According to transition-state theory on ωB97M-V//r²SCAN+rVV10, the etch step (*N)2(*NH)SiF + HF(g) → (*N)(*NH)SiF2 + *NH (HF breaking the Si-N back bond (to *N)) on Si3N4(0001) (β phase) covered by NH2 at 6.0 per nm² and NH at 6.0 per nm² (1.50 nm² supercell) (remark: r2SCAN+rVV10 missed its lab check on barriers) has a log10 of the rate of crossing the barrier in s⁻¹ (from the gas at 1 Torr, per free site, 250 °C) of -4.6, a log10 of the rate of crossing the barrier in s⁻¹ (from the gas at 1 Torr, per free site, 600 °C) of -2.0, a log10 of the rate constant of crossing the barrier in s⁻¹ (from the adsorbed state, 25 °C) of -10.2, a log10 of the rate constant of crossing the barrier in s⁻¹ (from the adsorbed state, 250 °C) of -0.6 and a log10 of the rate constant of crossing the barrier in s⁻¹ (from the adsorbed state, 600 °C) of 4.5.